ScRhF6 (space group R-3, No. 148) was studied in DFT (r2SCAN), where its K/G equals 0.90, its longitudinal wave velocity equals 4.01 km/s, its transverse acoustic velocity equals 2.69 km/s, its v_m equals 2.94 km/s, its Θ_D equals 370 K and its κ_L,min equals 0.93 W/(m K).
GdPd2Cd (space group P63/mmc) was studied in DFT (r2SCAN), where its calculated energy band gap equals 0.00 eV.